Calculated properties

At the GGA-PBEsol level, Mg3ScGaO6 (R3m) shows a Debye temperature derived from elastic moduli of 585.6 K. At the GGA-PBEsol level, Ba₂BiNbO₆ (C2/m) shows a minimum optical phonon frequency ω_min at the Γ point (imaginary modes negative) of 61.36 cm-1, an average high-frequency dielectric constant of 6.061 and a polarization-averaged long-wavelength refractive index of 2.462. According to HSE06+BSE, Al₂BiLaO₆ (Imm2) (+3% uniaxial strain along [100]) has a BSE refractive index at 589 nm of 2.336. At the GGA-PBEsol level, GeTiO4 (Cc) (+1% biaxial strain in the (100) plane) shows a mean atomic volume of 21.4 A^3/atom. At the PET-OMat-S+D3(BJ) (machine-learned potential) level, GaSBr (C2/m) shows an E_f of -0.91 eV/atom. At the HSE06 level, Sn13C (I-4m2) shows a calculated VBM–CBM gap of 0.00 eV. At the SevenNet-0 (machine-learned potential) level, SbTiV₂ (P4₂/mmc) shows an E_f of -0.23 eV/atom. According to RS-DDH, Rb2Se (Fdd2) (on the lattice of Cs2Se) has a calculated E_g (direct) of 3.269 eV. According to PET-OMAD-S (machine-learned potential), IrSnTe4 (C2/m) (+1.5% uniaxial strain along [001]) has a strain energy E_s of 1.083 meV per atom and a uniaxial stress σ (positive in tension) of 0.740 GPa. According to GGA-PBEsol, C₃Ge₂Zr (Imm2) (remark: doubtful) has a static relative permittivity of 17.4. According to GGA-PBEsol, Rh2Co4AlGa5 (I4/mmm) has a transverse wave speed c_T in a polycrystalline solid of 3.054 km/s and a Debye temperature derived from elastic moduli of 443.1 K. According to SevenNet-0 (machine-learned potential), Al₇SiSr₂ (P4̄m2) (remark: without LO-TO splitting) has a highest optical phonon frequency at Γ of 307 cm-1. According to r2SCAN+rVV10, Co₂Sb₂Zr (I4/mmm) has a DOS within ~0.2 eV of E_F of 0.418 states/eV per atom, an electron spin polarization in an energy window around E_F of -23.41 % and a largest local spin magnetic moment μ_spin of 0.777 μB. According to LDA, AsCd₂Sb₃Sn₂ (C2) has an E_f of -0.01 eV/atom. According to GGA-PBEsol, GeSb₄SiZn₂ (I4̄) has a mean atomic volume of 27.6 A^3/atom. According to HSE12s, EuLaZnIn (Imm2) has a calculated VBM–CBM gap of 0.00 eV.